Relaxed structures from a DFT study of interstitial Ga near the interface of amorphous Al2O3 on amorphous InGa3Zn2O8

They can include metastable forms and reference structures, such as a clean host or a free molecule. Learned potentials proposed many of the starting structures, and made any amorphous part.

A periodic cell (Al52Ga31In10O158Zn20, charge +3), relaxed in HSE06:
271
Lattice="11 0 0 0 11 0 0 0 25.3497" pbc="T T T"
Ga 8.354 3.854 0.184
O 7.86 9.344 0.195
O 0.29 9.87 0.249
In 2.577 3.894 0.364
Zn 7.469 0.272 0.599
O 5.628 7.164 0.647
Zn 3.608 0.681 0.676
Ga 5.587 5.234 0.926
Ga 9.591 9.071 0.882
O 8.952 5.424 1.027
Ga 3.448 7.304 0.994
O 3.725 5.437 1.14
O 5.869 3.199 1.186
In 10.975 6.16 1.187
O 1.523 7.683 1.172
O 9.123 2.747 1.451
Zn 0.074 2.86 1.586
O 0.435 0.967 1.689
O 3.02 2.323 1.672
Zn 1.474 9.656 1.85
O 3.307 10.126 1.753
O 9.006 10.507 2.104
O 6.337 0.393 2.192
O 0.758 4.49 2.326
O 9.878 7.757 2.268
Ga 6.114 2.131 2.621
Zn 8.287 6.392 2.612
O 3.957 7.807 2.749
O 6.035 5.54 2.777
Ga 10.335 0.363 3.029
Zn 8.895 3.541 3.117
O 7.279 7.982 3.102
Ga 5.633 7.313 3.339
In 7.316 9.997 3.415
Ga 2.862 2.04 3.45
O 0.389 9.822 3.539
Ga 3.865 9.925 3.46
Zn 4.748 4.609 3.806
O 7.374 2.524 3.926
O 4.707 2.59 3.863
O 0.993 6.761 3.911
Ga 10.71 8.07 3.894
Ga 1.264 4.872 4.049
O 8.961 5.178 4.025
O 2.886 0.397 4.16
O 10.049 1.797 4.199
Zn 2.842 7.172 4.315
O 5.444 9.793 4.374
O 1.77 2.975 4.562
O 3.133 5.217 4.667
O 2.962 8.969 5.012
O 8.578 10.671 4.95
Zn 1.567 10.356 5.066
Ga 8.365 1.507 5.168
O 5.13 7.282 5.164
Ga 5.536 2.555 5.558
O 6.04 4.351 5.592
O 10.036 8.028 5.572
Zn 10.883 2.829 5.723
O 0.548 4.717 5.802
In 8.079 4.758 5.798
Ga 4.61 8.939 5.95
O 6.713 1.293 6.15
O 8.899 2.828 6.448
Zn 4.978 5.865 6.374
In 2.489 3.937 6.47
Zn 10.776 6.377 6.508
O 0.503 10.314 6.638
In 9.128 9.568 6.657
O 4.129 2.573 6.751
O 4.595 10.538 6.985
O 9.107 5.753 7.223
O 7.105 9.246 7.262
Ga 6.368 10.915 7.34
O 1.031 2.518 7.415
O 1.333 7.077 7.471
Zn 1.46 0.6 7.746
O 3.691 5.16 7.709
Ga 0.852 8.778 7.71
O 6.234 6.196 7.828
O 4.16 8.19 7.764
O 8.848 0.304 8.057
Ga 4.483 1.974 8.44
O 10.1 8.699 8.389
In 8.043 2.307 8.455
Zn 7.932 5.651 8.644
Zn 2.925 6.829 8.618
Ga 3.834 9.924 8.649
O 6.154 1.204 8.729
In 6.082 8.023 8.751
O 1.982 9.675 8.804
O 3.166 0.82 8.881
O 6.938 4.006 8.934
Ga 5.237 4.887 8.942
Ga 0.333 2.802 9.117
O 9.64 3.407 9.462
O 0.236 0.953 9.573
O 4.42 3.314 9.708
O 5.419 9.75 9.704
Ga 9.613 10.965 9.721
O 7.813 7.315 9.935
Ga 9.601 7.857 9.922
O 1.535 3.918 9.961
O 4.732 6.382 9.978
Zn 1.888 0.146 10.326
Zn 6.299 0.307 10.577
O 8.261 1.005 10.563
O 10.198 6.2 10.573
O 2.151 7.108 10.585
Ga 3.03 3.225 10.863
Ga 9.43 4.567 10.921
O 9.837 9.46 10.861
In 1.131 5.509 11.273
O 2.964 9.897 11.262
O 2.471 1.668 11.605
Ga 4.313 6.255 11.745
Zn 7.306 7.33 11.818
O 8.019 4.075 11.916
Ga 2.236 8.414 11.914
In 9.116 2.082 12.114
O 10.607 3.637 12.092
O 3.269 4.66 12.062
O 5.478 0.8 12.231
O 6.058 6.013 12.349
O 10.57 0.523 12.435
Zn 3.812 0.018 12.581
Ga 10.053 9.623 12.763
Ga 1.206 1.225 12.919
O 3.616 7.553 12.89
O 8.24 8.534 12.909
O 0.622 8.434 12.953
Al 6.905 4.659 13.137
O 0.647 5.688 13.253
O 5.817 3.346 13.468
O 2.169 10.882 13.653
Ga 6.285 1.447 13.771
Zn 4.053 4.008 13.768
O 8.178 1.684 13.858
Al 0.139 4.117 13.894
O 1.148 2.663 13.975
Al 0.677 7.154 14.23
Ga 7.227 8.935 14.399
O 9.701 10.098 14.548
O 6.522 10.583 14.495
O 7.365 5.6 14.621
O 9.6 4.308 14.706
Al 3.819 7.543 14.744
O 4.247 5.741 14.913
Ga 9.281 0.837 15.098
O 5.817 7.744 15.104
O 2.114 6.87 15.157
O 10.188 7.248 15.18
O 3.493 9.254 15.19
Al 9.004 5.886 15.313
Al 2.143 10.41 15.351
O 5.498 1.575 15.486
O 3.245 3.479 15.482
O 0.899 4.348 15.716
Al 5.865 5.94 15.675
Al 1.464 2.567 15.805
Al 2.539 5.212 15.805
O 10.506 1.977 15.951
O 8.16 8.523 16.003
Al 9.935 8.94 15.989
O 0.694 9.547 16.039
O 2.245 1.013 16.064
Al 6.365 0.203 16.241
O 8.163 0.313 16.437
Al 4.707 2.885 16.354
Al 9.762 3.578 16.448
O 5.779 4.277 16.526
O 8.989 5.221 16.942
Al 6.674 8.223 16.941
Al 4.075 9.209 16.894
O 5.703 9.729 16.888
O 8.11 2.952 16.983
O 4.08 7.502 17.079
O 6.747 6.421 17.217
Al 7.32 4.511 17.373
O 2.841 10.2 17.518
O 2.6 5.282 17.562
Al 8.053 1.428 17.796
O 4.164 2.152 17.816
O 1.536 2.615 17.764
Al 1.121 9.595 17.796
Al 2.663 1.056 17.927
O 6.415 0.929 18.061
O 10.224 9.122 18.113
O 10.354 3.504 18.215
Al 2.876 6.91 18.196
O 1.45 7.947 18.284
Al 1.284 4.347 18.386
O 0.924 0.222 18.56
Al 0 1.858 18.595
O 0.208 5.73 18.587
O 7.008 8.453 18.649
O 9.435 0.956 18.726
Al 9.556 5.057 18.977
Al 7.346 6.743 19.045
Al 10.816 7.415 19.019
O 7.575 4.772 19.109
Al 5.127 1.551 19.221
O 9.089 6.829 19.166
Al 9.535 10.287 19.373
O 4.666 9.206 19.584
O 3.388 0.838 19.666
O 3.498 6.707 19.809
Al 6.39 9.73 19.759
O 1.979 4.225 20.082
O 6.052 2.814 20.188
O 6.009 6.362 20.158
O 0.598 1.887 20.269
O 8.055 10.191 20.257
Al 1.084 0.13 20.468
O 5.758 0.355 20.485
Al 6.196 4.603 20.563
Al 4.892 7.713 20.617
O 2.132 9.671 20.569
Al 3.804 10.371 20.645
O 9.896 4.669 20.682
O 0.253 7.43 20.733
O 10.545 10.289 20.777
Al 3.017 5.436 20.891
Al 1.441 2.996 21.258
O 6.361 8.706 21.349
O 4.447 4.527 21.407
Al 6.688 1.635 21.514
Al 0.147 5.761 21.582
Al 1.787 8.11 21.551
O 8.355 2.324 21.912
O 3.665 8.194 21.88
Al 7.741 9.619 21.926
O 7.275 4.834 22.026
O 1.894 6.227 21.98
Al 8.937 4.163 22.083
O 1.11 0.374 22.263
O 2.793 2.398 22.262
O 0.563 3.976 22.38
O 4.004 10.89 22.439
Al 10.728 10.169 22.591
O 7.099 0.103 22.746
Al 4.248 3.305 22.656
O 9.199 9.04 22.73
O 5.711 2.356 22.839
O 9.868 5.918 22.835
Al 2.585 0.77 23.024
O 0.905 8.809 23.04
O 5.102 6.409 23.318
Al 6.656 5.755 23.406
Al 8.771 1.683 23.522
Al 9.349 7.429 23.527
Al 4.277 7.899 23.479
Al 5.451 10.808 23.492
O 10.079 0.516 23.873
O 9.369 3.533 23.869
Al 0.132 3.944 24.038
O 7.655 7.119 23.953
O 5.495 9.12 24.044
O 4.155 3.453 24.411
O 2.977 8.006 24.646
O 2.205 0.491 24.68
Al 5.789 2.555 24.748
O 7.589 1.924 24.832
O 6.719 4.58 24.781
Al 1.141 8.368 24.772
O 5.22 0.814 24.927
O 0.674 2.575 25.013
O 0.988 5.13 24.991
O 10.353 7.678 24.965
Al 6.662 8.179 25.001
Al 0.498 0.721 25.187

A periodic cell (Al52Ga31In10O158Zn20, charge +2, net moment 1 μB), relaxed in HSE06:
271
Lattice="11 0 0 0 11 0 0 0 25.3497" pbc="T T T"
O 7.868 9.344 0.195
Ga 8.323 3.906 0.273
O 0.278 9.89 0.272
In 2.529 3.88 0.408
Zn 7.524 0.272 0.618
O 5.587 7.175 0.63
Zn 3.599 0.663 0.671
Ga 5.54 5.228 0.913
Ga 9.584 9.062 0.916
Ga 3.432 7.316 0.977
O 3.688 5.448 1.119
O 8.957 5.463 1.111
O 5.847 3.176 1.179
In 10.988 6.172 1.227
O 1.513 7.705 1.173
O 8.989 2.829 1.618
O 0.374 0.98 1.742
O 3.008 2.289 1.66
Zn 10.937 2.861 1.681
O 3.291 10.099 1.725
Zn 1.45 9.674 1.878
O 6.304 0.329 2.144
O 8.999 10.516 2.111
O 0.771 4.464 2.318
O 9.883 7.76 2.309
Ga 6.074 2.063 2.585
O 6.023 5.506 2.735
O 3.959 7.807 2.725
Zn 8.316 6.374 2.759
O 7.267 7.987 3.035
Ga 10.302 0.347 3.112
Zn 8.694 3.619 3.311
Ga 5.64 7.276 3.275
Ga 2.856 1.994 3.437
Ga 3.873 9.87 3.429
In 7.312 9.99 3.422
O 0.383 9.807 3.576
O 4.685 2.519 3.829
Zn 4.813 4.547 3.844
O 1.002 6.714 3.853
Ga 10.742 8.039 3.927
O 7.281 2.381 3.959
Ga 1.299 4.818 4.047
O 2.884 0.338 4.125
O 10.025 1.807 4.253
O 8.723 5.206 4.304
Zn 2.852 7.116 4.269
O 5.448 9.769 4.359
O 1.783 2.94 4.543
O 3.153 5.183 4.642
O 8.647 10.632 4.922
O 2.985 8.899 4.986
O 5.173 7.212 5.095
Zn 1.616 10.301 5.085
Ga 8.36 1.472 5.215
Ga 5.564 2.441 5.512
O 5.968 4.25 5.564
O 10.06 7.938 5.597
Zn 10.759 2.892 5.794
O 0.568 4.688 5.79
Ga 4.647 8.844 5.908
O 6.719 1.173 6.176
In 7.868 4.938 6.215
Zn 4.881 5.82 6.324
In 2.503 3.82 6.448
O 8.826 2.825 6.49
Zn 10.782 6.293 6.582
In 9.162 9.495 6.646
O 4.123 2.419 6.694
O 0.607 10.221 6.679
O 4.587 10.417 6.967
O 7.131 9.129 7.169
Ga 6.357 10.773 7.344
O 1 2.464 7.383
O 9.233 5.694 7.529
O 1.377 6.986 7.499
O 6.369 5.993 7.603
Zn 1.511 0.574 7.703
O 3.718 5.025 7.678
O 4.269 8.023 7.685
Ga 0.912 8.691 7.761
O 8.886 0.175 8.018
Ga 4.485 1.856 8.393
In 8.034 2.113 8.438
O 10.145 8.655 8.389
Zn 3.006 6.7 8.567
In 6.227 7.798 8.649
Ga 3.9 9.742 8.629
O 6.135 1.062 8.721
O 3.163 0.697 8.825
Ga 5.42 4.784 8.845
O 7.073 3.894 8.891
O 2.093 9.433 8.906
Ga 0.314 2.679 9.108
Zn 8.735 4.944 9.189
O 0.297 0.812 9.511
O 9.617 3.123 9.563
O 4.494 3.229 9.633
O 5.49 9.579 9.627
Ga 9.647 10.887 9.7
O 1.562 3.784 9.896
O 4.836 6.267 9.856
Ga 9.562 7.812 9.892
O 7.793 7.373 9.999
Zn 1.939 0.037 10.294
O 8.242 0.875 10.517
O 10.148 6.113 10.509
Zn 6.299 0.139 10.571
O 2.303 6.926 10.658
Ga 3.102 3.161 10.79
O 9.904 9.414 10.842
In 1.084 5.35 11.17
O 2.998 9.845 11.309
O 2.491 1.627 11.554
Ga 4.217 6.253 11.604
In 9.102 2.302 11.805
Zn 7.27 7.348 11.845
O 7.981 4.202 11.938
Ga 2.226 8.36 11.897
O 3.253 4.603 11.993
O 5.461 0.788 12.177
O 10.595 3.827 12.187
Ga 9.415 5.35 12.155
O 10.54 0.654 12.347
O 5.937 6.076 12.359
Zn 3.787 0.041 12.59
Ga 10.038 9.715 12.698
Ga 1.188 1.28 12.865
O 3.606 7.534 12.871
O 0.622 8.486 12.93
O 8.184 8.651 12.88
Al 6.778 4.72 13.121
O 0.64 5.765 13.209
O 5.734 3.37 13.417
O 8.187 1.76 13.634
O 2.124 10.941 13.649
Ga 6.298 1.494 13.683
Zn 3.966 4.018 13.735
O 1.261 2.73 13.934
Al 0.225 4.165 13.945
Al 0.67 7.22 14.206
Ga 7.178 9.001 14.362
O 9.727 10.2 14.474
O 6.49 10.649 14.461
O 7.306 5.609 14.639
O 9.633 4.427 14.67
Al 3.801 7.572 14.684
Ga 9.257 0.967 14.927
O 4.22 5.779 14.934
O 10.166 7.328 15.142
O 5.797 7.797 15.1
O 2.094 6.915 15.152
O 3.458 9.279 15.165
Al 8.967 5.969 15.279
Al 2.11 10.45 15.333
O 5.531 1.657 15.44
O 3.249 3.522 15.504
O 0.922 4.395 15.703
Al 5.83 5.994 15.695
O 10.502 2.08 15.832
Al 1.496 2.606 15.786
Al 2.562 5.271 15.819
Al 9.914 9.03 15.881
O 8.146 8.622 15.972
O 0.658 9.602 16.045
O 2.24 1.042 16.068
Al 6.368 0.274 16.194
O 8.176 0.429 16.316
Al 4.726 2.927 16.341
Al 9.774 3.656 16.417
O 5.761 4.338 16.562
O 8.126 3.026 16.941
O 8.996 5.293 16.913
Al 6.667 8.295 16.923
Al 4.066 9.249 16.855
O 5.69 9.802 16.86
O 4.098 7.55 17.109
O 6.758 6.489 17.205
Al 7.331 4.574 17.351
O 2.831 10.224 17.513
O 2.592 5.333 17.576
Al 8.085 1.482 17.72
O 4.179 2.166 17.793
O 1.535 2.659 17.759
Al 1.101 9.633 17.803
Al 2.668 1.083 17.923
O 6.454 0.989 18.026
O 10.353 3.55 18.195
Al 2.881 6.963 18.21
O 10.243 9.168 18.187
O 1.45 7.986 18.286
Al 1.278 4.393 18.396
O 0.935 0.27 18.569
Al 0.006 1.904 18.598
O 0.198 5.775 18.599
O 7 8.513 18.634
O 9.441 0.991 18.684
Al 9.547 5.105 18.981
Al 7.339 6.797 19.03
Al 10.807 7.471 19.024
O 7.581 4.819 19.091
Al 5.156 1.589 19.199
O 9.079 6.875 19.174
Al 9.532 10.339 19.39
O 4.663 9.242 19.606
O 3.398 0.881 19.657
O 3.489 6.742 19.825
Al 6.388 9.766 19.769
O 1.954 4.263 20.102
O 6.006 6.401 20.147
O 6.063 2.855 20.188
O 0.585 1.933 20.274
O 8.052 10.229 20.268
Al 1.074 0.174 20.479
O 5.769 0.4 20.468
Al 6.198 4.643 20.562
Al 4.886 7.747 20.629
O 2.122 9.714 20.58
Al 3.793 10.418 20.638
O 9.89 4.706 20.684
O 0.249 7.471 20.742
O 10.528 10.356 20.804
Al 3.007 5.469 20.902
Al 1.415 3.033 21.283
O 4.439 4.558 21.405
O 6.363 8.733 21.353
Al 6.69 1.675 21.525
Al 0.132 5.803 21.585
Al 1.778 8.15 21.565
O 8.361 2.366 21.946
O 3.653 8.216 21.892
Al 7.738 9.654 21.934
O 7.273 4.87 22.03
O 1.876 6.248 21.994
Al 8.945 4.214 22.107
O 1.105 0.426 22.27
O 2.78 2.446 22.278
O 0.505 3.982 22.411
O 3.991 10.927 22.432
Al 10.721 10.221 22.613
O 7.07 0.13 22.739
Al 4.241 3.351 22.674
O 9.192 9.077 22.746
O 5.713 2.41 22.845
O 9.843 5.957 22.83
Al 2.578 0.813 23.038
O 0.894 8.853 23.051
O 5.095 6.42 23.303
Al 6.652 5.773 23.42
Al 9.334 7.465 23.543
Al 4.269 7.907 23.487
Al 5.437 10.814 23.486
Al 8.778 1.746 23.561
O 10.072 0.556 23.897
O 9.336 3.587 23.933
O 7.644 7.138 23.968
O 5.487 9.13 24.047
Al 0.105 3.964 24.082
O 4.137 3.479 24.43
O 2.957 8.021 24.635
O 2.171 0.536 24.688
Al 5.771 2.553 24.755
O 6.715 4.611 24.808
Al 1.124 8.394 24.784
O 5.178 0.83 24.898
O 7.586 1.923 24.864
O 0.976 5.158 25.001
O 10.344 7.694 24.979
Al 6.65 8.195 25.021
O 0.605 2.603 25.088
Al 0.476 0.749 25.239

A periodic cell (Al52Ga31In10O158Zn20, charge +1), relaxed in HSE06:
271
Lattice="11 0 0 0 11 0 0 0 25.3497" pbc="T T T"
O 7.872 9.346 0.194
Ga 8.329 3.916 0.277
O 0.284 9.897 0.27
In 2.529 3.882 0.408
Zn 7.539 0.278 0.627
O 5.589 7.175 0.628
Zn 3.607 0.663 0.681
Ga 5.539 5.228 0.919
Ga 9.589 9.066 0.914
Ga 3.437 7.321 0.98
O 3.687 5.452 1.112
O 8.964 5.473 1.109
O 5.847 3.179 1.181
In 10.996 6.177 1.236
O 1.517 7.712 1.172
O 8.994 2.835 1.615
O 0.375 0.982 1.745
O 3.014 2.292 1.658
Zn 10.94 2.862 1.688
O 3.303 10.085 1.715
Zn 1.456 9.687 1.878
O 6.306 0.333 2.143
O 9.002 10.523 2.102
O 0.782 4.464 2.313
O 9.884 7.766 2.303
Ga 6.076 2.069 2.591
O 6.018 5.507 2.738
O 3.96 7.8 2.728
Zn 8.319 6.369 2.769
O 7.268 7.986 3.024
Ga 10.299 0.35 3.121
Zn 8.71 3.606 3.324
Ga 5.642 7.278 3.286
Ga 2.865 2 3.437
Ga 3.879 9.856 3.425
In 7.314 9.99 3.418
O 0.39 9.813 3.568
O 4.689 2.522 3.833
O 0.999 6.714 3.835
Zn 4.82 4.555 3.87
Ga 10.746 8.047 3.919
O 7.287 2.383 3.954
Ga 1.303 4.813 4.047
O 2.895 0.335 4.102
O 10.02 1.821 4.245
O 8.706 5.199 4.305
Zn 2.845 7.117 4.283
O 5.455 9.748 4.348
O 1.789 2.941 4.539
O 3.148 5.187 4.641
O 8.662 10.633 4.9
O 2.995 8.902 4.98
O 5.171 7.203 5.099
Zn 1.632 10.311 5.079
Ga 8.35 1.466 5.217
Ga 5.547 2.433 5.528
O 5.946 4.245 5.579
O 10.039 7.942 5.57
Zn 10.741 2.898 5.813
O 0.56 4.686 5.779
Ga 4.66 8.838 5.92
O 6.7 1.147 6.15
In 7.838 4.929 6.228
Zn 4.857 5.84 6.358
O 8.816 2.809 6.486
In 2.493 3.827 6.46
Zn 10.776 6.303 6.565
In 9.126 9.48 6.637
O 4.107 2.418 6.701
O 0.611 10.236 6.654
O 4.568 10.424 6.95
O 7.093 9.122 7.144
O 1.002 2.467 7.375
O 1.397 7.006 7.422
Ga 6.338 10.771 7.36
O 9.226 5.694 7.484
O 6.351 6.014 7.613
Zn 1.513 0.57 7.7
O 3.695 5.033 7.693
O 4.262 8.022 7.692
Ga 0.908 8.698 7.727
O 8.872 0.159 8.004
O 10.141 8.646 8.338
Ga 4.48 1.869 8.407
In 8.038 2.102 8.453
Zn 2.973 6.706 8.598
Ga 3.884 9.75 8.613
O 6.133 1.078 8.714
In 6.216 7.805 8.699
O 3.159 0.705 8.829
O 7.099 3.911 8.825
Ga 5.437 4.794 8.861
O 2.079 9.443 8.882
Ga 0.331 2.665 9.112
Zn 8.805 4.925 9.165
O 0.303 0.796 9.483
O 9.63 3.094 9.533
O 4.505 3.24 9.64
O 5.477 9.619 9.595
Ga 9.651 10.869 9.685
Ga 9.569 7.786 9.846
O 1.566 3.772 9.908
O 4.836 6.271 9.873
O 7.789 7.454 10.015
Zn 1.931 0.032 10.298
O 10.149 6.062 10.332
O 8.243 0.85 10.503
Zn 6.31 0.129 10.584
O 2.236 6.918 10.606
Ga 3.108 3.174 10.805
O 9.959 9.392 10.798
In 1.003 5.353 11.153
O 2.979 9.828 11.306
O 2.494 1.627 11.56
Ga 4.289 6.232 11.642
In 9.09 2.29 11.813
O 7.923 4.055 11.901
Ga 2.204 8.324 11.858
O 3.3 4.601 11.994
Zn 7.547 7.209 11.952
Ga 9.256 5.4 12.117
O 5.456 0.776 12.184
O 10.541 3.899 12.168
O 10.537 0.655 12.291
O 5.981 6.065 12.389
Zn 3.777 0.024 12.584
Ga 9.99 9.71 12.658
O 8.174 8.811 12.849
Ga 1.176 1.263 12.856
O 3.588 7.514 12.858
O 0.614 8.46 12.912
Al 6.791 4.673 13.113
O 0.816 5.712 13.233
O 5.717 3.351 13.452
Ga 6.288 1.493 13.697
O 8.185 1.727 13.654
Zn 3.96 4.026 13.741
O 2.113 10.935 13.656
O 1.2 2.707 13.937
Al 0.208 4.172 13.905
Al 0.688 7.183 14.17
Ga 7.15 9.029 14.336
O 9.782 10.238 14.449
O 6.442 10.662 14.483
O 9.634 4.377 14.676
O 7.282 5.545 14.679
Al 3.779 7.568 14.673
O 4.204 5.784 14.945
Ga 9.258 0.972 14.953
O 10.162 7.304 15.083
O 5.805 7.801 15.094
Al 8.963 5.931 15.224
O 2.082 6.936 15.19
O 3.45 9.275 15.168
Al 2.092 10.439 15.34
O 5.525 1.67 15.469
O 3.227 3.521 15.503
O 0.894 4.381 15.727
Al 5.819 5.995 15.7
Al 1.468 2.596 15.786
Al 2.532 5.27 15.818
Al 9.924 9.009 15.764
O 10.504 2.055 15.892
O 8.159 8.649 15.941
O 2.224 1.035 16.073
O 0.638 9.587 16.071
Al 6.355 0.284 16.211
O 8.164 0.428 16.326
Al 4.708 2.941 16.351
Al 9.799 3.667 16.42
O 5.739 4.35 16.601
O 8.139 3.034 16.948
O 9.009 5.307 16.896
Al 6.687 8.309 16.908
Al 4.062 9.244 16.855
O 5.685 9.803 16.871
O 4.111 7.549 17.122
O 6.767 6.505 17.202
Al 7.342 4.585 17.33
O 2.823 10.216 17.517
O 2.586 5.33 17.579
Al 8.088 1.489 17.723
O 4.172 2.163 17.802
O 1.536 2.656 17.771
Al 1.087 9.624 17.829
Al 2.66 1.079 17.926
O 6.458 0.991 18.045
O 10.362 3.563 18.209
Al 2.886 6.958 18.208
O 1.463 7.979 18.306
O 10.28 9.168 18.301
Al 1.269 4.393 18.397
O 0.939 0.275 18.584
Al 0.007 1.907 18.596
O 0.202 5.784 18.629
O 7.014 8.528 18.628
O 9.439 0.999 18.699
Al 9.549 5.112 18.985
Al 7.342 6.806 19.016
Al 10.807 7.485 19.05
O 7.582 4.822 19.081
Al 5.154 1.592 19.204
O 9.078 6.875 19.189
Al 9.538 10.354 19.424
O 4.668 9.248 19.615
O 3.396 0.881 19.668
O 3.499 6.74 19.826
Al 6.393 9.773 19.769
O 1.96 4.264 20.106
O 6.016 6.409 20.144
O 6.065 2.858 20.194
O 0.583 1.941 20.281
O 8.05 10.24 20.285
Al 1.075 0.186 20.492
O 5.768 0.405 20.479
Al 6.21 4.649 20.549
Al 4.89 7.748 20.627
O 2.118 9.719 20.595
Al 3.792 10.419 20.645
O 9.888 4.708 20.693
O 0.244 7.477 20.771
O 10.521 10.395 20.845
Al 3.011 5.47 20.9
Al 1.422 3.037 21.286
O 4.448 4.565 21.404
O 6.367 8.735 21.358
Al 6.691 1.678 21.526
Al 0.135 5.802 21.589
Al 1.778 8.153 21.574
O 3.657 8.219 21.894
Al 7.74 9.656 21.943
O 8.362 2.368 21.95
O 7.276 4.873 22.029
O 1.884 6.249 21.996
Al 8.944 4.213 22.11
O 1.117 0.44 22.286
O 2.791 2.454 22.281
O 0.514 3.985 22.416
O 3.996 10.928 22.441
Al 10.728 10.234 22.633
Al 4.251 3.361 22.674
O 7.075 0.133 22.75
O 5.719 2.415 22.85
O 9.851 5.954 22.843
O 9.195 9.08 22.758
Al 2.59 0.824 23.049
O 0.902 8.863 23.061
O 5.099 6.422 23.305
Al 6.655 5.775 23.42
Al 9.34 7.466 23.546
Al 4.274 7.909 23.487
Al 5.442 10.816 23.491
Al 8.777 1.747 23.566
O 10.075 0.564 23.909
O 9.337 3.587 23.935
O 7.648 7.138 23.969
Al 0.106 3.974 24.084
O 5.492 9.132 24.051
O 4.141 3.485 24.43
O 2.962 8.023 24.636
O 2.178 0.548 24.698
Al 5.773 2.556 24.759
O 6.719 4.614 24.81
Al 1.13 8.397 24.789
O 5.178 0.835 24.899
O 7.587 1.925 24.868
O 0.978 5.166 25.002
O 10.35 7.699 24.98
Al 6.655 8.195 25.024
O 0.609 2.612 25.091
Al 0.482 0.758 25.245
